[HSE06+D3(BJ)] Al2Se3 [Cmc2_1, no. 36]: orientationally averaged effective hole mass (harmonic average) = 0.632 m₀, isotropic shear modulus μ (Hill approximation) = 24.88 GPa, Hill-averaged Young's modulus = 63.23 GPa, polycrystalline Poisson's ratio ν (Hill average) = 0.271
[HSE06 hybrid DFT] Ru2HfSi2 (100) surface [I4/mmm, no. 139], film thickness 6.1 Å: N(E) within ~0.2 eV of E_F = 0.391 states/eV per atom
[HSE06 hybrid DFT] Cd5OS4 (100) surface [I-4m2, no. 119], film thickness 6.1 Å (remark: doubtful: the cells may differ in a second way, such as a distortion that only some of them made, so their differences needn't come from the stated change): surface energy = 0.46 J m⁻²
[HSE06 hybrid DFT] CV2 [P-3m1, no. 164], vanadium-site Ru, 1 of 18 replaced (remark: doubtful: it includes the strain energy of another functional's geometry): ΔE_sub = 1.10 eV
[r2SCAN meta-GGA] Ca2NbNi3As4 [P-4m2]: N(E) within ~0.4 eV of E_F = 0.468 states/eV per atom
[r²SCAN+SOC] AlZr3C2 MAX phase, Zr-site Sc (3-fold site), doped with 4.17% scandium: N(E) within ~0.4 eV of E_F = 0.282 states/eV per atom
[HSEsol] SnPb4Te5 [I4/mmm, no. 139]: average electron effective mass = 0.14 m₀
[SCAN] Ga4Al4AsSb7 [Cm] (remark: doubtful: it includes the strain energy of another functional's geometry): enthalpy of formation = -0.21 eV atom⁻¹
[WC] Zn3Be2SSe4 (010) surface [Cm, no. 8], film thickness 5.7 Å: ionization energy = 5.88 eV
[GW (G0W0@HSE06)] InGaAl4P2Sb4 [Cm]: theoretical energy band gap = 1.59 eV
[AM05] Mg5Si3 [I4/mcm, no. 140], Mg-site Pb (5-fold site), 1 of 40 replaced: N(E) within ~0.4 eV of E_F = 0.342 states/eV per atom
[HSE03+SOC] HgLi2HF6 [C2/m, no. 12]: theoretical energy band gap = 0.00 eV
[r²SCAN+D3(BJ)] Ga6In2Se7S [P3m1, no. 156], Se-site Cl (site 3 of 7), 1 of 21 replaced: a-axis lattice constant = 3.800 angstrom, unit cell dimension c = 32.50 angstrom, average of the 3 shortest interatomic distances from the doping site = 2.570 angstrom, ΔV/V (per-atom volumes) = 0.070 %
[r2SCAN meta-GGA] SrCo2Al9 [P6/mmm], Ni substituting for Co, 1 in 4: a-axis lattice constant = 7.838 angstrom, unit cell dimension c = 3.916 angstrom, average of the 9 shortest interatomic distances from the doping site = 2.462 angstrom, ΔV/V (per-atom volumes) = 0.112 %
[DFT (PBEsol)] AlGaAg2O4 [I-4, no. 82], Ga-site Si, 1 of 4 replaced: theoretical max. energy gap near E_F = 0.305 eV, theoretical gap between the highest occupied and lowest unoccupied levels = 0.000 eV
[r²SCAN+rVV10] Ni4MnGe (100) surface [C2/m, no. 12], film thickness 15.0 Å (remark: doubtful: it includes the strain energy of another functional's geometry): surface energy = 2.58 J m⁻²
[DFT (PBEsol)] Mg4CaBa5 [P4/mmm, no. 123]: average volume per atom = 41.4 Å^3/atom
[PBEsol+DMFT] Co7P4 [P-6m2, no. 187], neutral Co vacancy defect (12-fold site), 33-atom supercell: maximum PM-phase persistent d-shell moment = 0.415 Bohr magnetons, maximum instantaneous local moment of a d shell = 1.471 Bohr magnetons
[BLYP] In2Cu2PdPtZr2 [P-4m2, no. 115], neutral Zr antisite on the Pt site, 32-atom simulation cell, with respect to the elemental phases (remark: doubtful: it includes the strain energy of another functional's geometry): formation enthalpy = 3.63 eV
[LAK] Cu4Zr3Ge2 [P31m, no. 157], Cu-site Pt (9-fold site), 1 of 12 replaced: N(E) within ~0.4 eV of E_F = 0.369 states/eV per atom
[BEEF-vdW] In2SbSe [P4/mmm], (110) surface, 14.8 Å film: work function = 4.54 eV
[optB86b-vdW] shandite-type Pb2Rh3S2, Pb-site In (6-fold site), 1 of 8 replaced (remark: doubtful: the average over energy may be far from the value at the Fermi level itself, and can even change the other way): N(E) within ~0.4 eV of E_F = 0.467 states/eV per atom
[HSE06 hybrid DFT] Sn2Ag5Pd (11-20) surface [P3m1, no. 156], film thickness 7.7 Å (remark: doubtful): N(E) within ~0.2 eV of E_F = 0.279 states/eV per atom
[HSE06 hybrid DFT] HgCu2GeSe2Te2 [C2, no. 5], Hg-site Cd, 1 of 4 replaced: ΔE_sub = -0.71 eV
[DFT-LDA] Sn3TiS3Se5 [Pm, no. 6], 2D sheet, layer number N = 1 (remark: doubtful: the gap is so narrow that the bands may be crossed or inverted): theoretical energy band gap = 0.12 eV
[TASK] VNbNa2S4 [P-6m2, no. 187], vanadium-site Hf, 1 of 4 replaced: theoretical gap between the highest occupied and lowest unoccupied levels = 0.106 eV
[SevenNet-0 (machine-learned potential)] PbSrO2 [P4/mmm, no. 123]: mixing energy relative to SrO and PbO in the Fm-3m structure = -4.684 meV/atom
[HSE06 hybrid DFT] Cu4PdTa [F-43m, no. 216]: N(E) within ~0.4 eV of E_F = 0.365 states/eV per atom
[r2SCAN meta-GGA] NbCoAl5 [P4/mmm], neutral Co-on-Al antisite (11-fold site), 28-atom cell: avg. 1NN radial relaxation around the defect (+ outward, − inward) = -0.085 angstrom, maximum host-atom displacement Δr_max = 0.320 angstrom
[DFT (PBEsol)] IrAuSn4 [P4/mmm]: bulk modulus B_0 = 98 GPa
[r²SCAN+rVV10] Co2Ru4NbTa [Pmm2, no. 25], neutral Ru vacancy defect (site 3 of 4), 32-atom simulation cell, with respect to the elemental phases: formation enthalpy = 2.56 eV
[HISS] SrMg2Rh2 [I4/mmm], neutral H interstitial, 25-atom cell: N(E) within ~0.4 eV of E_F = 0.254 states/eV per atom